Simulation summary

According to LDA+U, by the generalised Bloch theorem, V3K2O8 fresnoite has a gain of a spin spiral over the lowest collinear order, by the generalised Bloch theorem of 0.0 meV per magnetic atom.